Computed values

According to WC, monoclinic ClFO6Sc2Se2 (Pm) (remark: doubtful: it includes the strain energy of another functional's geometry) has an excess enthalpy over a mechanical mixture of P-1 ScSeO3F and P-1 ScSeO3Cl of 49.01 meV per atom.